Simulation summary

Crystal  Space group  System  Theory  Remark  Result
Pd2SiGe  P21  -  DFT-PBE  -  enthalpy of formation -0.4 eV/atom
Pb3S2Se  I4/mmm  neutral Pb vacancy (next to 5 S and 1 Se), 30-atom cell, from the pure elements  DFT-PBE  doubtful  energy of formation 2.0 eV